| Formula | Space group | Theory | Result |
|---|---|---|---|
| Rh2TlP2 | I4/mmm | r2SCAN+rVV10 | mean atomic volume 19.5 Å^3/atom |
| chalcopyrite CdSiAs<sub>2</sub> | I-42d, tetragonal | DD-r2SCANH with spin-orbit coupling | E<sub>g</sub>^dir − E<sub>g</sub> (DD-r2SCANH) 0.00 eV |